First-principles data

- ScAl (Pm-3m), Re migration by the vacancy mechanism, on Al's site, paired with a vacancy of Al: RPBE on r2SCAN geometries (remark: the same calculation in r2SCAN missed its lab check) activation energy of diffusion at a fixed vacancy concentration 2.74 eV